Relaxed structures from a DFT study of O on F's site next to O on F's site in CaF2 (Fm-3m)

They can include metastable forms, forms that only their symmetry keeps from distorting, and reference structures, such as a clean host or a free molecule. Many lattices were held, and may come from another functional. Learned potentials proposed many of the starting structures, and made any amorphous part.

A supercell with the defect (24 Ca, 46 F and 2 O atoms, charge +2, net moment 2 μB), relaxed in r2SCAN:
72
Lattice="2.7193 5.4386 8.1578 -5.4386 -2.7193 8.1578 10.8771 -2.7193 2.7193" pbc="T T T"
Ca 2.744 0.024 2.718
F 9.53 -1.368 3.788
F 1.298 -1.301 4.047
F -1.442 -1.366 4.063
F 4.038 -1.338 4.091
F 6.769 -1.341 4.091
F 1.367 1.444 4.061
F 4.073 1.382 4.083
Ca 8.183 -2.726 5.359
Ca 2.597 -2.599 5.36
Ca -0.03 0.028 5.402
Ca 5.413 0.04 5.432
Ca 2.723 2.73 5.435
F 9.543 -1.39 6.677
F 6.908 -1.256 6.729
F 4.128 -1.494 6.805
F -1.409 -1.376 6.787
F 1.34 -1.339 6.79
F 4.067 1.32 6.811
F 1.371 1.404 6.785
F 6.777 1.378 6.845
Ca 0.01 -2.717 8.159
Ca 5.764 -2.395 8.166
Ca -2.68 -0.03 8.165
Ca 2.715 -0.012 8.159
Ca 8.157 -0.001 8.158
Ca 0.028 2.677 8.167
Ca 5.467 2.69 8.192
Ca 2.836 5.32 8.229
O 4.074 -4.076 8.524
F 1.541 -4.153 9.544
F 6.643 -4.029 9.513
F 4.152 -1.538 9.541
F -4.057 -1.404 9.504
F -1.333 -1.365 9.513
F 1.376 -1.38 9.521
F 9.539 -1.382 9.469
F -1.33 1.326 9.482
F 1.365 1.335 9.513
F 4.071 1.265 9.536
F 12.187 1.517 9.516
F 4.14 4.018 9.545
F 1.399 4.054 9.506
F 6.889 4.082 9.534
F 6.903 -1.249 9.593
F 9.403 1.25 9.595
F 6.77 1.389 9.635
Ca 0.001 -0.003 10.877
Ca 2.694 2.693 10.876
Ca 2.63 -2.632 10.957
Ca 5.433 0.024 10.958
Ca 8.133 2.723 10.958
F 6.822 -1.388 12.229
F 4.056 -1.333 12.249
F 9.546 1.336 12.228
F -1.377 1.378 12.229
F 1.333 1.361 12.241
F 1.332 -1.331 12.268
F 4.057 1.402 12.251
F 6.786 1.366 12.514
Ca 5.444 -2.746 13.517
Ca 8.252 -0.095 13.509
Ca 2.678 0.025 13.591
Ca -0.012 2.714 13.593
F 3.977 -1.47 14.889
F 6.724 -1.209 14.937
F 9.363 1.432 14.935
F -1.341 1.338 14.96
F 4.207 1.306 14.965
F 1.401 1.373 14.967
O 6.793 1.364 15.459
Ca 5.113 -0.328 16.328

A supercell with the defect (24 Ca, 46 F and 2 O atoms, charge +2, net moment 2 μB), relaxed in HSE06:
72
Lattice="2.7193 5.4386 8.1578 -5.4386 -2.7193 8.1578 10.8771 -2.7193 2.7193" pbc="T T T"
Ca 2.745 0.025 2.717
F 9.528 -1.371 3.775
F 1.298 -1.299 4.046
F -1.446 -1.367 4.062
F 4.035 -1.338 4.092
F 6.769 -1.34 4.093
F 1.367 1.445 4.061
F 4.074 1.385 4.083
Ca 8.182 -2.728 5.359
Ca 2.594 -2.595 5.357
Ca -0.03 0.029 5.399
Ca 5.411 0.042 5.433
Ca 2.721 2.731 5.434
F 9.548 -1.391 6.67
F 6.91 -1.255 6.731
F 4.131 -1.493 6.809
F -1.41 -1.374 6.785
F 1.338 -1.339 6.788
F 4.065 1.318 6.811
F 1.372 1.408 6.785
F 6.776 1.381 6.851
Ca 0.011 -2.719 8.158
Ca 5.772 -2.388 8.17
Ca -2.678 -0.031 8.165
Ca 2.717 -0.013 8.159
Ca 8.157 -0.001 8.158
Ca 0.029 2.676 8.166
Ca 5.466 2.69 8.195
Ca 2.837 5.319 8.23
O 4.075 -4.077 8.5
F 1.546 -4.158 9.546
F 6.635 -4.028 9.514
F 4.156 -1.548 9.545
F -4.055 -1.402 9.505
F -1.333 -1.367 9.512
F 1.38 -1.382 9.52
F 9.54 -1.384 9.463
F -1.328 1.324 9.48
F 1.365 1.332 9.513
F 4.071 1.262 9.537
F 12.183 1.521 9.515
F 4.14 4.016 9.544
F 1.401 4.055 9.506
F 6.894 4.083 9.535
F 6.908 -1.245 9.596
F 9.401 1.247 9.596
F 6.765 1.39 9.642
Ca 0.002 -0.004 10.877
Ca 2.693 2.692 10.876
Ca 2.631 -2.632 10.96
Ca 5.431 0.023 10.961
Ca 8.133 2.725 10.961
F 6.822 -1.39 12.229
F 9.546 1.333 12.229
F -1.379 1.378 12.227
F 1.333 1.363 12.24
F 1.331 -1.331 12.27
F 4.058 -1.332 12.251
F 4.055 1.401 12.252
F 6.788 1.367 12.524
Ca 5.447 -2.745 13.517
Ca 8.254 -0.098 13.505
Ca 2.677 0.026 13.592
Ca -0.014 2.716 13.593
F 3.973 -1.473 14.889
F 6.722 -1.205 14.938
F 9.36 1.435 14.937
F -1.342 1.34 14.96
F 4.211 1.306 14.968
F 1.4 1.372 14.969
O 6.791 1.364 15.457
Ca 5.105 -0.335 16.329

A supercell with the defect (24 Ca, 46 F and 2 O atoms, charge +2, net moment 2 μB), relaxed in PBEsol:
72
Lattice="2.7193 5.4386 8.1578 -5.4386 -2.7193 8.1578 10.8771 -2.7193 2.7193" pbc="T T T"
Ca 2.745 0.025 2.718
F 9.528 -1.371 3.791
F 1.299 -1.301 4.048
F -1.446 -1.369 4.062
F 4.037 -1.338 4.091
F 6.769 -1.34 4.093
F 1.367 1.444 4.063
F 4.076 1.382 4.083
Ca 8.183 -2.727 5.359
Ca 2.596 -2.597 5.358
Ca -0.031 0.03 5.4
Ca 5.413 0.04 5.433
Ca 2.726 2.727 5.435
F 9.546 -1.39 6.674
F 6.905 -1.26 6.736
F 4.127 -1.49 6.806
F -1.41 -1.375 6.787
F 1.337 -1.338 6.789
F 4.065 1.315 6.81
F 1.373 1.409 6.787
F 6.777 1.38 6.846
Ca 0.008 -2.714 8.159
Ca 5.758 -2.402 8.169
Ca -2.68 -0.029 8.165
Ca 2.712 -0.01 8.159
Ca 8.157 -0.001 8.157
Ca 0.027 2.678 8.165
Ca 5.469 2.688 8.194
Ca 2.838 5.318 8.231
O 4.075 -4.077 8.534
F 1.539 -4.152 9.544
F 6.642 -4.034 9.513
F 4.149 -1.541 9.544
F -4.055 -1.402 9.506
F -1.335 -1.364 9.512
F 1.376 -1.377 9.523
F 9.54 -1.384 9.467
F -1.33 1.329 9.482
F 1.363 1.335 9.513
F 4.071 1.265 9.535
F 12.19 1.514 9.513
F 4.139 4.017 9.544
F 1.4 4.055 9.506
F 6.892 4.086 9.534
F 6.902 -1.251 9.589
F 9.407 1.253 9.588
F 6.767 1.389 9.637
Ca 0.001 -0.003 10.877
Ca 2.693 2.692 10.876
Ca 2.63 -2.631 10.96
Ca 5.431 0.024 10.958
Ca 8.132 2.725 10.958
F 6.821 -1.39 12.226
F 9.546 1.336 12.226
F -1.378 1.376 12.227
F 1.335 1.361 12.241
F 4.055 1.401 12.249
F 1.332 -1.333 12.269
F 4.058 -1.332 12.251
F 6.787 1.368 12.51
Ca 5.445 -2.746 13.517
Ca 8.251 -0.095 13.506
Ca 2.678 0.024 13.591
Ca -0.01 2.711 13.594
F 3.978 -1.468 14.893
F 6.726 -1.207 14.934
F 9.363 1.431 14.933
F -1.338 1.336 14.961
F 4.209 1.31 14.964
F 1.403 1.372 14.968
O 6.793 1.363 15.457
Ca 5.119 -0.321 16.326

A supercell with the defect (24 Ca, 46 F and 2 O atoms, charge +2, net moment 2 μB), relaxed in RPBE:
72
Lattice="2.7193 5.4386 8.1578 -5.4386 -2.7193 8.1578 10.8771 -2.7193 2.7193" pbc="T T T"
Ca 2.743 0.023 2.713
F 9.528 -1.372 3.76
F 1.299 -1.301 4.044
F -1.451 -1.367 4.054
F 4.037 -1.339 4.088
F 6.771 -1.339 4.081
F 1.365 1.449 4.054
F 4.072 1.384 4.077
Ca 8.185 -2.726 5.344
Ca 2.602 -2.604 5.371
Ca -0.028 0.027 5.394
Ca 5.41 0.041 5.424
Ca 2.72 2.731 5.43
F 9.549 -1.392 6.66
F 6.911 -1.255 6.714
F 4.127 -1.505 6.798
F -1.406 -1.375 6.778
F 1.335 -1.337 6.788
F 4.065 1.313 6.805
F 1.373 1.404 6.778
F 6.775 1.382 6.846
Ca 0.013 -2.72 8.154
Ca 5.763 -2.395 8.151
Ca -2.678 -0.03 8.159
Ca 2.718 -0.015 8.154
Ca 8.157 -0.001 8.151
Ca 0.028 2.676 8.159
Ca 5.466 2.69 8.19
Ca 2.835 5.321 8.212
O 4.078 -4.081 8.773
F 1.523 -4.154 9.535
F 6.654 -4.032 9.504
F 4.151 -1.525 9.534
F -4.057 -1.403 9.495
F -1.334 -1.367 9.506
F 1.378 -1.38 9.513
F 9.539 -1.384 9.457
F -1.332 1.33 9.478
F 1.366 1.332 9.506
F 4.073 1.267 9.53
F 12.188 1.501 9.504
F 4.138 4.018 9.539
F 1.401 4.055 9.495
F 6.889 4.083 9.53
F 6.902 -1.248 9.588
F 9.404 1.253 9.588
F 6.767 1.389 9.643
Ca 2.632 -2.634 10.943
Ca 0 -0.001 10.87
Ca 2.695 2.694 10.87
Ca 5.433 0.026 10.959
Ca 8.13 2.724 10.959
F 6.82 -1.388 12.221
F 4.056 -1.335 12.238
F 9.544 1.336 12.222
F -1.378 1.377 12.228
F 1.333 1.364 12.234
F 4.056 1.4 12.246
F 1.331 -1.332 12.263
F 6.787 1.369 12.543
Ca 5.444 -2.748 13.502
Ca 8.245 -0.088 13.517
Ca 2.677 0.027 13.582
Ca -0.014 2.717 13.587
F 3.973 -1.474 14.872
F 6.725 -1.198 14.925
F 9.354 1.433 14.926
F -1.336 1.334 14.953
F 4.223 1.311 14.956
F 1.405 1.373 14.963
O 6.802 1.354 15.687
Ca 5.113 -0.326 16.309
